DFT results

| Formula | Symmetry | System | Functional | Result |
|---|---|---|---|---|
| MoN4TiZn2 | R3m | - | PET-MAD, harmonic, on a structure that the potential relaxed and DFT didn't | lowest zone-center optical phonon frequency (MLIP, imaginary shown as negative) 52 cm⁻¹; highest Γ-point phonon frequency without LO-TO splitting (machine-learning potential) 809 cm⁻¹; lowest vibrational wavenumber among modes that double the unit cell (machine-learned force field, negative when imaginary) 33 cm⁻¹; imaginary soft-mode frequency from an ML potential (most negative value, 0 if none) 0 cm⁻¹; MLIP maximum phonon frequency 811 cm⁻¹; ⟨ωph⟩ (ML potential) 381 cm⁻¹ |
| Tl2Ge2S5 | C2/c | (001) surface | r2SCAN | surface energy per unit area 0.1 J m-2 |